W2Ta3Ni [P4/mmm, No. 123], [001], [100] shear strain component = +4.5% by MACE-MPA-0 (machine-learned potential) => energy relative to the unstrained cell 7.162 meV/atom, shear stress 3.170 GPa